Simulation summary

GGA-PBEsol gives lead substituting for indium in monoclinic InLa2CaO in P2/m, No. 10 (substitution level 1/6) a density of states within about 0.4 eV of the Fermi level of 0.597 states/eV per atom.

HSE gives a neutral missing calcium atom (12-fold site) in trigonal Cu2Mg2Ca3P4 in P-3m1, No. 164 (33-atom host supercell) a calculated widest gap near the Fermi level of 0.864 eV and a calculated gap between filled and empty levels of 0.000 eV.

r²SCAN+D3(BJ) predicts that Sr2CaGa2P4 in P1 (remark: doubtful: it includes the strain energy of another functional's geometry) has a formation energy of -1.06 eV per atom.

GGA-PBEsol gives the (100) face of triclinic Bi2HgSn2 in P-1, No. 2 (thickness t = 8.8 Å) (remark: doubtful) a density of states within about 0.2 eV of the Fermi level of 0.458 states/eV per atom.

HSE12s predicts that the (010) surface of Fe6PdNi5 in Cmmm (5.3 Å film) (remark: doubtful: the cells may be in different spin or electronic states, so their differences needn't come from the stated change) has a density of states within about 0.2 eV of the Fermi level of 0.180 states/eV per atom, a spin polarisation near the Fermi level of 39.02 % and a largest spin moment on one atom of 3.491 μB.

r²SCAN gives cobalt substituting for iron in monoclinic FeSbSe in P2_1/c, No. 14 (substitution level 1/12) (remark: doubtful: the cells may differ in a second way, such as a distortion that only some of them made, so their differences needn't come from the stated change) a mean distance from the doped site to its 7 nearest neighbours of 2.576 Å.

LDA gives rhombohedral Al3Ga2InAs6 in R3, No. 146 a calculated widest gap near the Fermi level of 0.653 eV and a calculated gap between filled and empty levels of 0.653 eV.

r²SCAN gives the (11-20) face of trigonal Al3InPAs3 in P3m1, No. 156 (thickness t = 8.1 Å) a surface energy of 0.67 J/m².

GGA-PBEsol gives arsenic substituting for selenium (site 4 of 6) in monoclinic Zn2Cd3MgSe6 in Cm, No. 8 (substitution level 1/18) a substitution energy of 2.21 eV.

GGA-PBEsol predicts that orthorhombic HgCu2GeSe2Te2 in Fmm2, No. 42 has a formation energy of -0.14 eV per atom.

GGA-PBEsol predicts that orthorhombic V3CaSb4 in Fmmm, No. 69 has a density of states within about 0.4 eV of the Fermi level of 0.764 states/eV per atom.

r²SCAN predicts that manganese substituting for iron in tetragonal Rh6FeNb in P4/mmm, No. 123 (substitution level 1/4) has a lattice constant a of 5.416 Å, a lattice constant c of 3.827 Å, a mean distance from the doped site to its 12 nearest neighbours of 2.711 Å and a change in volume per atom of 0.275 %.

r²SCAN gives neutral interstitial silicon in orthorhombic Ge2Si3 in Imma, No. 74 (50-atom host supercell) a largest shift of a host atom of 0.123 Å.

r²SCAN gives nitrogen substituting for oxygen (site 3 of 8) in triclinic NbTaY2O8 in P1, No. 1 (substitution level 1/24) a calculated widest gap near the Fermi level of 2.027 eV and a calculated gap between filled and empty levels of 1.264 eV.

HSE03 predicts that the (110) face of tetragonal ZnHf5 in P4/mmm, No. 123 (thickness t = 4.4 Å) has a calculated band gap of 0.00 eV.

HSE gives the (010) surface of In2Al2AsSb3 in P1 (4.4 Å film) a calculated smallest direct gap of 2.038 eV.

r²SCAN gives arsenic substituting for silicon (4-fold site) in orthorhombic ZnCu4Sr2Si3 in C222, No. 21 (substitution level 1/9) a substitution energy of -0.64 eV.

HSEsol gives VPd11 in Cmmm a density of states within about 0.4 eV of the Fermi level of 0.776 states/eV per atom.

r²SCAN predicts that zircon-type CrYO4 has a density of states within about 0.4 eV of the Fermi level of 0.369 states/eV per atom, a spin polarisation near the Fermi level of 99.96 % and a largest spin moment on one atom of 1.023 μB.

HSE gives trigonal CdPb5S6 in P-3m1, No. 164 a calculated smallest direct gap of 1.024 eV and a hole mass (harmonic mean over directions) of 0.218 m_e.

HSE predicts that copper substituting for lead in pyrite-type PbO2 (substitution level 1/8) has a calculated gap between filled and empty levels of 0.000 eV, a net spin moment of the cell of 1 μB and a largest spin moment on one atom of 0.884 μB.

GGA-PBEsol gives rhombohedral TaAlTiNaO6 in R3, No. 146 a formation energy of -2.74 eV per atom.

GGA-PBEsol predicts that oxygen substituting for hydrogen (12-fold site) in trigonal Ba2H3Br in P-3m1, No. 164 (O doping level: 16.7%) has a net spin moment of the cell of 0.927 μB and a largest spin moment on one atom of 0.442 μB.

r²SCAN gives monoclinic In2Ag3Au4 in C2/m, No. 12 a formation energy of -0.14 eV per atom.